Computed values

crystal & space group & case & functional & remark & result \\
\hline
gas-phase dissociation GaMe(NiPr2) → GaMe + NiPr2 & - & - & B2GP-PLYP-D3(BJ)//ωB97X-D3(BJ) & not checked against measurements & bond dissociation energy at 0 K 1.60 eV \\
Sc-substituted wurtzite GaN (25% cation-site substitution) & - & (0001) film, +3% biaxial strain, Ga36Sc12N48 SQS cell, homogeneous polarization switching via the h-BN-like structure & PBEsol & not checked against measurements & switching barrier 219.6 meV per formula unit; energy of the reversed state relative to the start, with the dopants left in place 2.3 meV per formula unit \\
Ga2O3 with an amorphous structure & - & O atom (of a hydroxyl; neighbours Ga at 1.92 Å (which has 4 O), Ga at 2.06 Å (5 O); H at 0.981 Å; 0.98 Å from the defect) at interstitial H (charge -1; as a hydroxyl; nearest metals Ga at 2.4 Å, Ga at 2.5 Å, Ga at 2.5 Å, Ga at 2.6 Å and Ga at 2.9 Å) & LAK on r2SCAN geometries & such values missed their lab check; a learned potential made the glass; metals trap two of the electrons, and in HSE06 such forms are almost never as stable as charge +1 & quadrupole coupling C_Q of ¹⁷O 6.23 MHz; field-gradient asymmetry η 0.86 \\
Mo & Im-3m & free-standing 1.1 nm thick (100) film, 7 atomic layers, with 10.1 N atoms/nm² adsorbed in an ordered layer on the top face, in a competing spin state with moments of up to 0.51 μB that sum to 0.81 μB & r²SCAN & magnetic here, unlike the bulk, perhaps spuriously & relative energy per 8-atom cell (above its spin state with moments of up to 0.49 μB that sum to 0.55 μB) 0.002 eV \\
cyclo[CCHCHCHCH] adsorbed on Si-terminated ZrSi2(021) (axes c < a < b) & - & - & rev-vdW-DF2 & - & shortest bond from adsorbate C to surface Si 1.86 Å; shortest bond from adsorbate C to surface Zr 2.39 Å; longest C-C bond length within the adsorbate 1.44 Å; C-H bond length within the adsorbate 1.09 Å \\
(100) slab of the tetragonal P42/nmc polymorph of ZrO2 between short-circuited Mo(110) capacitor plates & - & 8 cation planes thick, clamped to the polar phase's lattice, pseudocubic indices, fourfold axis in the plane along the polar phase's long axis, bcc Mo strained to fit the film, abrupt single-domain model & LDA on r2SCAN+rVV10 geometries & not checked against measurements & out-of-plane electric field in the film (magnitude) 0.0 MV/cm \\
boron adatom on fluorine-precovered rhodium (111) (13.9 × 10¹⁴ F atoms/cm²) & - & slab area 1.01 × 10⁻¹⁴ cm² per cell & rev-vdW-DF2 & - & shortest bond from adsorbate B to surface Rh 1.94 Å \\
gas-phase reaction Sn(OMe)4 + H2S → Sn(OMe)3(SH) + MeOH & - & - & PBE0-D3(BJ) & not checked against measurements; the reactants first form a complex; the barrier from the reactants' complex may be much higher & activation enthalpy at 298 K (one step, from separated reactants) -16.7 kJ/mol; activation entropy at 298 K and 1 bar (one step, from separated reactants) -163 J/(mol K) \\
protonolysis reaction InCl3(g) + HCOOH(g) → In(HCOO)Cl2(g) + HCl(g) & - & - & transition-state theory with Eckart tunneling on ωB97M-V//ωB97X-D3(BJ) & this method missed its lab check on rates; overstated, as the saddle lies below the reactants & log10 of the reaction probability per collision (100 °C, high-pressure limit) -3.9; log10 of the reaction probability per collision (200 °C, high-pressure limit) -4.1; log10 of the reaction probability per collision (300 °C, high-pressure limit) -4.2; log10 of the reaction probability per collision (400 °C, high-pressure limit) -4.2 \\
amorphous InGaZnO4 & - & Zn atom (bonded to 4 O at 1.92 to 2.08 Å), defect-free, quenched sample 3 & LAK on r2SCAN geometries & such values missed their lab check; a learned potential made the glass & quadrupole coupling C_Q of ⁶⁷Zn 25.1 MHz \\
dissociative ionization channel e⁻ + SnH2(OH2)(g) → SnH2⁺(g, loosely bound fragments) + H2O(g) + 2 e⁻ & - & - & B2GP-PLYP-D3(BJ)//ωB97X-D3(BJ) & not checked against measurements & thermochemical threshold energy at 0 K 8.08 eV \\
tetragonal polymorph of ZrO2 (P42/nmc) & - & coherent with the (111) plane of the polar phase at +2% biaxial strain, in its own most stable orientation & r²SCAN & not checked against measurements & mean optical permittivity 5.04 \\
amorphous 2:1:1 indium-gallium-zinc oxide & - & In atom (bonded to 6 O; 3.87 Å from the defect) at an O vacancy holding one H (charge -1; as H on metal; the missing O was bonded to 1 In, 1 Ga and 1 Zn; nearest metals Zn at 1.9 Å, In at 2.2 Å, Ga at 2.4 Å, Ga at 3.0 Å and Ga at 3.4 Å) & r²SCAN & such values missed their lab check, which had only other elements; a learned potential made the glass; metals trap two of the electrons, and in HSE06 such forms are almost never as stable as charge +1; includes a lasting rearrangement of the glass & quadrupole coupling C_Q of ¹¹⁵In 108 MHz; field-gradient asymmetry η 0.35 \\
rock-salt NTi & Fm-3m & O–vacancy pair moving on the N sublattice, path: the lowest for long-range travel & RPBE & not checked against measurements & migration barrier 2.91 eV \\
AlMe3 adsorbed on GaAs(100)-(2×2), ending in As dimers with one H each & - & molecular adsorbate, areal density 0.78 nm⁻² & HSE06-D3//r2SCAN+rVV10 & not checked against measurements; counts from the monomer, though the vapour can be largely dimers & adsorption energy (negative if bound) -1.10 eV \\
the gas-phase dissociative ionization e⁻ + W(NtBu)2(NMe2) → W(NtBu)2 + NMe2⁺ + 2 e⁻ & - & - & ωB97M-V//ωB97X-D3(BJ) & not checked against measurements; spin-contaminated; a ground state's spin is unsure; the ion is taken intact, though it has a lower isomer & thermochemical threshold energy at 0 K 12.74 eV \\